Computed values

r²SCAN gives polar orthorhombic (Pca21) ZrO2 with Er on 6.25% of the cation sites and compensating vacancies on 1.56% of the O sites (stress-free, one quasi-random Zr30Er2O63 cell, uniform polarization reversal with oxygen crossing the cation planes, through Pbcm) (remark: the same calculation in r2SCAN+rVV10 missed its lab check; real films switch at far lower fields) a forward intrinsic coercive field (maximum-slope estimate from the switching path) of 16.1 MV/cm and a backward intrinsic coercive field (maximum-slope estimate from the switching path) of 15.0 MV/cm.
HSE06-D3(BJ)//r²SCAN+rVV10 gives the reaction Ni(DME)* + 2 Cl* → Ni vacancy + NiCl2(DME)(g) (DME = 1,2-dimethoxyethane) at a top Ni atom (originally bonded to 5 Cl) on NiCl2(10-14) (1.44 nm² surface cell) (remark: not checked against measurements) an E_des of the etch product of 2.97 eV.
HSE06 (partly with r²SCAN force constants) + T-matrix and Boltzmann transport gives Al on Ga's site in zinc-blende GaAs in F-43m (neutral, 1e20 defects/cm³) (remark: the same calculation in r2SCAN missed its lab check) a suppression of the phonon thermal conductivity at room temperature of 14 % and a defect-induced thermal resistivity at room temperature of 3.4 m K/kW.
ωB97X-D3(BJ) gives gaseous C2H5Cl⁺ (doublet, cation of: chloroethane) a Hirshfeld group charge of CH3 of 0.28 e, a Hirshfeld group charge of CH2 of 0.26 e, a Hirshfeld partial charge on chlorine of 0.46 e, a Hirshfeld ρs(CH3 group) of 0.21, a Hirshfeld ρs(CH2 group) of 0.13 and a Hirshfeld spin density on Cl of 0.66.